First-principles data

| Crystal | Space group | Theory | Colour CIELAB (L*) | Colour CIELAB (a*) | Colour CIELAB (b*) | Colour CIELAB (C*) |
|---|---|---|---|---|---|---|
| Ir₁₂TaTi₃ | P4/mmm | r²SCAN | 82 | 0.00 | -4 | 4 |
| ZnLa₂Ge₃ | Pmm2 | r²SCAN | 75 | 2 | 5 | 6 |
| InPd₇As₂Te₂ | I4/mmm | r²SCAN | 86 | -2 | 6 | 6 |
| Cu₆HfSc | Pmm2 | r²SCAN | 76 | 2 | 3 | 3 |
| Rb4Hg2O | C2/m | r²SCAN | 54 | 1 | 9 | 9 |
| Mn₇PrO₁₂ | C2/m | r2SCAN+U | 40 | -1 | -4 | 4 |
| Sr2Au3In2 | Cmcm | r²SCAN | 78 | 0.00 | 1 | 1 |
| VTiC | Pnma | r²SCAN | 75 | 0.00 | 0.00 | 1 |
| In₃Pt₃Sr | P6₃/m | r²SCAN | 80 | 2 | 6 | 7 |
| Ca3Cu2In3 | C2/m | r²SCAN | 81 | -3 | 5 | 6 |
| BaGd2Mn2O7 | P42/mnm | r2SCAN+U | 37 | 5 | 2 | 5 |
| AlCaSi | P6₃/mmc | r²SCAN | 71 | 1 | -1 | 1 |